reduced-density amorphous InGaZnO4 (ρ = 4.75 g cm⁻³), Zn atom (bonded to 4 O; 3.11 Å from the defect) at an O vacancy holding one H (charge -1; as H on metal; the missing O was bonded to 2 In and 1 Ga; nearest metals Ga at 1.9 Å, In at 2.0 Å, In at 3.1 Å, Zn at 3.1 Å and In at 3.8 Å) by r2SCAN (remark: such values missed their lab check; a learned potential made the glass; it may ionize in a larger cell; metals trap two of the electrons, and in HSE06 such forms are almost never as stable as charge +1; the sign means little, as η is near 1) => C_Q(⁶⁷Zn) 22.1 MHz, quadrupolar asymmetry 0.92